At the r²SCAN+D3(BJ) level, Ga2In5AlTe3Se5 [Pm] shows a mean nearest-neighbour (NN) distance of indium for a coordination number of 4 of 2.707 angstrom and a mean nearest-neighbour (NN) distance of aluminum for a coordination number of 4 of 2.611 angstrom. At the DFT-PBE level, ScAlInN3 [Cc] shows a mean nearest-neighbour (NN) distance of indium for a coordination number of 4 of 2.184 angstrom and a mean nearest-neighbour (NN) distance of aluminum for a coordination number of 4 of 1.929 angstrom. At the DFT-PBEsol level, GaInAl2Te2Se2 [C2] shows a mean nearest-neighbour (NN) distance of indium for a coordination number of 4 of 3.248 angstrom and a mean nearest-neighbour (NN) distance of aluminum for a coordination number of 4 of 2.834 angstrom. At the DFT-r2SCAN level, Ga3In2AsSb4 [Cm] shows a mean nearest-neighbour (NN) distance of indium for a coordination number of 4 of 2.776 angstrom. According to DFT-PBE, In3AlSb4 [Cm] has a mean nearest-neighbour (NN) distance of indium for a coordination number of 4 of 2.862 angstrom. At the DFT-r2SCAN level, GaInAl2P4 [Pm] shows a mean nearest-neighbour (NN) distance of indium for a coordination number of 4 of 2.518 angstrom and a mean nearest-neighbour (NN) distance of aluminum for a coordination number of 4 of 2.376 angstrom. At the DFT-PBEsol level, Al6GaInAs8 [Imm2] shows a mean nearest-neighbour (NN) distance of indium for a coordination number of 4 of 2.583 angstrom. At the DFT-r2SCAN level, Al10GaInAs12 [Amm2] shows a mean nearest-neighbour (NN) distance of indium for a coordination number of 4 of 2.606 angstrom. At the DFT-r2SCAN level, In3AlAg4Te8 [C2] shows a mean nearest-neighbour (NN) distance of indium for a coordination number of 4 of 2.814 angstrom and a mean nearest-neighbour (NN) distance of aluminum for a coordination number of 4 of 2.650 angstrom. At the DFT (LDA) level, AlInGa6P2As6 [Cm] shows a mean nearest-neighbour (NN) distance of indium for a coordination number of 4 of 2.531 angstrom and a mean nearest-neighbour (NN) distance of aluminum for a coordination number of 4 of 2.421 angstrom. According to DFT-PBE, Al2GaIn3P6 [P1] has a mean nearest-neighbour (NN) distance of indium for a coordination number of 4 of 2.563 angstrom. At the DFT-r2SCAN level, Ga5In2AlAs8 [Cm] shows a mean nearest-neighbour (NN) distance of indium for a coordination number of 4 of 2.600 angstrom and a mean nearest-neighbour (NN) distance of aluminum for a coordination number of 4 of 2.475 angstrom. At the DFT-PBEsol level, In3Al3S7 [Pm] shows a mean nearest-neighbour (NN) distance of indium for a coordination number of 4 of 2.714 angstrom and a mean nearest-neighbour (NN) distance of aluminum for a coordination number of 4 of 2.397 angstrom. At the DFT-PBEsol level, AlIn2GaN4 [Cm] shows a mean nearest-neighbour (NN) distance of indium for a coordination number of 4 of 2.130 angstrom and a mean nearest-neighbour (NN) distance of aluminum for a coordination number of 4 of 1.929 angstrom. According to DFT-PBEsol, Al7InP4As2Sb2 [Cm] has a mean nearest-neighbour (NN) distance of indium for a coordination number of 4 of 2.587 angstrom and a mean nearest-neighbour (NN) distance of aluminum for a coordination number of 4 of 2.477 angstrom. According to DFT-PBEsol, ScInGa2O6 [Cm] has a mean nearest-neighbour (NN) distance of indium for a coordination number of 4 of 2.043 angstrom and a mean nearest-neighbour (NN) distance of scandium for a coordination number of 4 of 2.081 angstrom.